CoAlSi (Pnma), (212) face, spin-restricted; r2SCAN meta-GGA; E_surf 1.67 J/m^2
In2Te (P-3m1); r²SCAN+rVV10; volume per atom 30.2 Å³/atom
MgCrO4 (Cmcm); r2SCAN meta-GGA; shear modulus 48 GPa; tensile modulus 118 GPa
CuV4O11 (Cm); r²SCAN+U (remark: not an altermagnet); current spin polarization P (maximized over direction) 0.00 %; largest altermagnetic band splitting 0.00 eV; mean altermagnetic spin-splitting energy ⟨ΔE⟩ 0.000 eV
Hf3Mn2Ga6 (Pmmn); r2SCAN meta-GGA; maximum local magnetic moment 3.32 μ_B; magnetic polarization J 0.00 T; magnitude of the spin polarization at the Fermi level 0.00 %; min(E_non-FM) − EFM -40 meV per magnetic atom
Lu3Mn4Ge4 (Immm); r2SCAN meta-GGA; net magnetization 0.00 μB per atom
BaPt2In4 (Pnma); r2SCAN meta-GGA; shear modulus 28 GPa; tensile modulus 75 GPa
ZnSnSbP (Cc), (10-1) face; r²SCAN+rVV10; E_surf 0.68 J/m^2